Simulation summary

r2SCAN meta-GGA run on sinoite (N2OSi2), tungsten hopping between interstitial positions, path: the lowest for long-range travel along one line, charge +2 (remark: a change of spin could lower the barrier; the supercell may bias an open shell's anisotropy; not checked against measurements) finished: lowest principal value of the elastic dipole difference, saddle point minus orientation-averaged ground state (positive = expansive) = -2.4 eV, intermediate principal value of the saddle-point elastic dipole tensor relative to the orientation-averaged ground state (positive = expansive) = 3.6 eV, largest principal value of the saddle-point elastic dipole tensor relative to the orientationally averaged ground-state dipole tensor (positive for lattice expansion) = 7.9 eV
HSE06 on r²SCAN geometries run on a-In–Ga–Zn–O with cation ratio In:Ga:Zn = 3:2:1, O atom (bonded to 2 In and 1 Ga; to 3 In without the defect; 2.74 Å from the defect) at an O vacancy holding two H (charge 0; as two H on metals; the missing O was bonded to 2 In, 1 Ga and 1 Zn; nearest metals Zn at 1.7 Å, Ga at 2.0 Å, In at 2.8 Å, In at 2.8 Å and In at 3.2 Å) (remark: such values missed their lab check; a learned potential made the glass; includes a lasting rearrangement of the glass) finished: ¹⁷O QCC (C_Q) = 5.81 MHz
r²SCAN with semicore states run on amorphous Ga2O3 (a-Ga2O3), Ga atom (bonded to 5 O at 1.87 to 2.05 Å) (the higher in coupling of 2 such), quenched structure 8, no defects (remark: such values missed their lab check; a learned potential made the glass; the sign means little, as η is near 1) finished: ⁷¹Ga quadrupole coupling C_Q (eQV_zz/h) = 13.3 MHz
PBEsol on HSE06 geometries run on cubic BN, carbon at the boron position next to carbon at the boron position, charge +1, spin 1/2, about Cs symmetry, nucleus: N with 1 C at 1.42 Å and 2 B at 1.53 Å, 2.09 Å from the atom with the most spin finished: ¹⁴N isotropic hyperfine coupling constant = 65.6 MHz, dipolar hyperfine coupling T of ¹⁴N (A∥ = A_iso + 2T) = 8.34 MHz, Voronoi spin population of the atom = 0.153 electrons
r²SCAN+rVV10//rev-vdW-DF2 run on solid Sc(C11H20NO2)3 (C11H20NO2 has SMILES COCCN=C(C)C=C([O-])C(C)(C)C), molecular crystal, SG P-1, 2 f.u./primitive cell, hypothetical packing modeled on the Er analog (remark: the same calculation in rev-vdW-DF2 missed its lab check on differences between like compounds) finished: vibrationless sublimation energy Δ_subE at 0 K = 189.3 kJ/mol, heat of sublimation at 298 K (approximated as static energy − 2RT) = 184.4 kJ/mol
PBEsol ΔSCF on r²SCAN+rVV10 geometries run on H/Si0.5Ge0.5(100)-(2×1) with two H per dimer, one on each atom, surface Si atom (bonded to H, Si and Ge, and to N of the adsorbate; level with the adsorbate-free surface's top heavy atom) beside reacted Al(NMe2)3 (inserted into a surface Ge-Si bond), coverage 0.82 × 10¹⁴ cm⁻² (remark: its lab check passed, but had no case like this; one random arrangement of the alloy; other products may be lower) finished: EB(Si 2p3/2) (adsorbate-free surface E_vac = 0, calibrated to one experimental line) = 104.98 eV, binding energy offset of the silicon 2p3/2 photoemission peak from the substrate's own peak = 0.90 eV
LAK on r²SCAN geometries run on amorphous indium-gallium oxide (2:1 In:Ga), H atom (of a hydroxyl; nearest O at 0.992 and 1.80 Å; its O has In at 2.09 Å (which has 5 O), In at 2.14 Å (6 O), In at 2.55 Å (6 O)) at interstitial H (charge +1; as a hydroxyl; nearest metals In at 2.5 Å, In at 2.5 Å, In at 2.8 Å, In at 3.0 Å and In at 3.1 Å) (remark: such values missed their lab check, which had only other elements; a learned potential made the glass) finished: ²H QCC (C_Q) = 0.215 MHz, EFG asymmetry parameter η = 0.08
DFT (PBEsol) run on pristine Ru(0001), band of the symmetric Ru-O stretch of O bonded to three Ru (the lower in wavenumber of 2 such; one mode per cell) at the reacting site after the step RuO4 → RuO3* + O*, 1.0 nm² per periodic cell (remark: not checked against measurements; the product may have lower forms) finished: infrared intensity I⊥ (per cell, field perpendicular to the surface plane) = 1.5 km/mol
r²SCAN on HSE06 geometries run on wurtzite AlN [P63mc], silicon at the aluminum position next to titanium at the aluminum position, charge -1, spin 3/2, about C1 symmetry, nucleus: Al with 4 N at 1.89 to 1.96 Å, 2.87 Å from the atom with the most spin finished: e²qQ/h of ²⁷Al = -4.44 MHz, Voronoi spin population of the atom = 0.165 electrons
rev-vdW-DF2 run on reaction Hf(NH2)Cp2Cl* → Hf(HCl)Cp2(NH)* on Hf/N-terminated HfN(100) (remark: this method missed its lab check; the barrier may be far too high, as the path may not begin at the reactant's lowest pose; the path's real top is probably higher; probably too high; only an estimate, as no saddle converged; a reactant or product has no intact minimum) finished: forward activation barrier from the adsorbed reactant = 4.05 eV
r2SCAN meta-GGA run on bixbyite In2O3 [Ia-3], arsenic at the oxygen position, net magnetization 0 μB (q = +3), 1 μB (q = +2), metastable geometry for q = +3 (remark: it has rearranged away from the named sites; one charge is never the lowest (negative U); this method missed its lab check) finished: (3+/2+) CTL above the VBM = 1.22 eV, (3+/2+) CTL below the CBM = 0.45 eV
r2SCAN meta-GGA run on Ni segregated to the coincidence interface between Ru(0001) and Si-terminated 3C-SiC(111), most energetically favourable site, 1 impurity atom per 0.76 nm², cell matching 4:3, misorientation 30°, strain on SiC 1.4%/1.4% (remark: an idealized interface, with no sites tried inside the SiC) finished: smallest Ni-Si spacing around the Ni solute = 2.37 angstrom, smallest Ni-Ru spacing around the Ni solute = 2.57 angstrom, Q_Bader(Ni solute) = -0.13 e, Hirshfeld magnetic moment of the nickel solute = 0.00 μB, Voronoi cell volume of the Ni solute = 14.0 Å3
r2SCAN meta-GGA run on Zn2SnO4 (P4122), with 6.25% of Zn replaced by W (1.5 × 10^21 cm^-3), neutral charge state, periodic dopant images, 6 O nearest neighbours, cell held at the pristine r2SCAN lattice, site symmetry 2 (remark: not checked against measurements) finished: (EF − E_CBM)_SOC − (EF − E_CBM)_noSOC for the rigid-band pristine host with the same number of electrons = 0.000 eV
r²SCAN with semicore states run on amorphous In-Ga-Zn oxide (In:Ga:Zn = 2:1:3), O atom (bonded to 2 In and 2 Zn at 1.88 to 2.16 Å), defect-free, quenched sample 6 (remark: such values missed their lab check; a learned potential made the glass) finished: ¹⁷O QCC (C_Q) = 0.81 MHz
PBE0-D3(BJ)//ωB97X-D3(BJ) run on the gas-phase ligand exchange Ti(CH3)Cl3 + Al(N(CH3)2)3 → Ti(N(CH3)2)Cl3 + Al(N(CH3)2)2(CH3) (remark: not checked against measurements) finished: enthalpy of reaction at 298 K = -50.5 kJ/mol
PBEsol on rescaled r²SCAN geometries run on Ir [Fm-3m], O-S pair (O off-centre on a vacant Ir site and S off-centre on a vacant Ir site), supercell with 108 lattice sites (remark: not checked against measurements; may include binding to the vacancies beside the guests; the two sharing one site, which wasn't tried, may be lower; only an order of magnitude, with no vibrational entropy) finished: log₁₀ Keq for the pairing reaction X + Y ⇌ XY at 100 °C (dilute limit, concentrations normalized per host atom) = 12.4, log₁₀ Keq for the pairing reaction X + Y ⇌ XY at 400 °C (dilute limit, concentrations normalized per host atom) = 6.9
r²SCAN+rVV10 run on α-cristobalite SiO2(101) with 4.9 single silanols per nm², reaction O-H* + AsCl3 → O-AsCl2* + HCl (first ligand exchange), 1.63 nm² cell finished: ZPE contribution to Ea (from the adsorbed state) = 0.01 eV, zero-point energy of the transition state relative to that of the isolated reactants = 0.02 eV, zero-point energy correction to the adsorption energy before reaction = 0.01 eV, vibrational zero-point energy of the separated products relative to the separated reactants = -0.11 eV
r²SCAN on HSE06 geometries run on HfO2 [Pca21], Sr on Hf's site next to a vacancy of O, charge +1, spin 1/2, on the O site with 3 Hf at a mean 2.10 Å, about C1 symmetry (remark: this charge is never the stable one; the electron may be partly the host's own) finished: combined contribution of all hafnium atoms to the net spin magnetisation = -0.03 electrons, combined contribution of all oxygen atoms to the net spin magnetisation = 1.02 electrons, combined contribution of all strontium atoms to the net spin magnetisation = 0.01 electrons
r²SCAN+rVV10 run on Mo(110)/wz-Al0.67Sc0.33N(0001)/Mo(110) heterostructure under short-circuit conditions, 8 cation planes thick, ordered alloy with zigzag chains of the rarer cation, bcc Mo strained to fit the film, single domain, with Ga in place of all the outermost cations at its top interface, polarized toward the top interface (remark: not checked against measurements) finished: out-of-plane zero-field polarization of the structure at the film center, relative to the layered hexagonal phase = 111.2 μC cm⁻², electric displacement at the centre of the film = 114.4 μC cm⁻², through-thickness strain in the middle of the film relative to bulk strained to the same in-plane lattice = 0.6 %, mean cation–anion relative polar displacement along the plane normal in the bulk = 0.50 angstrom
HSE06 on r²SCAN geometries run on amorphous gallium-zinc oxide (1:1 Ga:Zn), O atom (bonded to 1 Ga and 2 Zn; 3.34 Å from the defect) at an O vacancy (charge +2; the missing O was bonded to 1 Ga and 3 Zn; nearest metals Ga at 2.1 Å, Zn at 2.7 Å, Zn at 2.8 Å, Zn at 2.9 Å and Ga at 3.2 Å) (remark: such values missed their lab check; a learned potential made the glass; includes a lasting rearrangement of the glass) finished: ¹⁷O QCC (C_Q) = 4.43 MHz
optB88-vdW//rev-vdW-DF2 run on surface reaction MoOF4_ads → MoOF3_ads + F_ads on Mo(110) with 10.7 × 10¹⁴ cm⁻² of preadsorbed NH, slab cell with a surface area of 1.12 nm² (remark: the same calculation in rev-vdW-DF2 missed its lab check on clean surfaces' barriers; the barrier may be too high, as the path starts above the reactants' lowest state; the layer rearranges into a higher form than its reference, and a lower one may exist) finished: forward activation barrier from the adsorbed reactant = 0.66 eV, transition-state energy referenced to the vapour-phase reactant = -1.95 eV, change in apparent activation energy relative to the clean surface, both measured from the gas phase = 1.58 eV
BEEF-vdW on rev-vdW-DF2 geometries run on bare rutile SnO2(110), ordered monolayer of the thiol C6H6S (R-SH → RS* + H*, R = phenyl, H* on a surface anion), 2.33 molecules per square nanometre, with 1 in the computational cell (remark: this kind of calculation missed its lab check; sensitive to the slab's thickness; such changes were mostly too negative) finished: surface-dipole contribution to the work function change on coating (vacuum-level step, no band bending) = -1.08 eV
r2SCAN meta-GGA run on a-In–Ga–Zn–O with cation ratio In:Ga:Zn = 1:4:1, Ga atom (bonded to 5 O; 3.78 Å from the defect) at an O vacancy holding one H (charge -1; as H on metal; the missing O was bonded to 1 In, 1 Ga and 1 Zn; nearest metals Ga at 1.7 Å, In at 2.0 Å, Zn at 2.2 Å, Ga at 3.2 Å and Ga at 3.7 Å) (remark: such values missed their lab check; a learned potential made the glass; metals trap two of the electrons, and in HSE06 such forms are almost never as stable as charge +1) finished: ⁷¹Ga quadrupole coupling C_Q (eQV_zz/h) = 10.4 MHz, EFG asymmetry parameter η = 0.73
DD-PBE0 on HSE06 geometries run on 4H-SiC [P63mc], Be on C's site, 4H polytype, charge -1, spin 1/2, on the quasi-cubic site of C, about Cs symmetry, nucleus: Si with 3 C at 1.88 to 1.92 Å and 1 Be at 2.02 Å, 2.02 Å from the atom with the most spin, mean of 2 alike finished: Voronoi spin population of the atom = 0.154 electrons